crystal; symmetry; theory; remark; mixing energy relative to Sc₆Sn₂S and Sc₆Pb₂S in the P-3m1 structure [meV/atom]
Sc6SnPbS; P3m1; AM05; doubtful: it includes the strain energy of another functional's geometry; 0.653